DFT results

Crystal; Space group; System; Theory; Result
alpha-quartz SiO2; P3221; N on O's site; hybrid DFT (HSE06); "N–Si nearest-neighbour bond length for charge +1 1.80 Å; displacement of N from the lattice site in charge state +1 0.16 Å; N–Si nearest-neighbour bond length for charge 0 1.71 Å; displacement of N from the lattice site in charge state 0 0.12 Å; N–Si nearest-neighbour bond length for charge -1 1.61 Å; displacement of N from the lattice site in charge state -1 0.21 Å"
GeSi3; P-4m2; N on Ge's site, an ordered alloy; hybrid DFT (HSE06); "N–Si nearest-neighbour bond length for charge -1 1.83 Å; displacement of N from the lattice site in charge state -1 0.80 Å"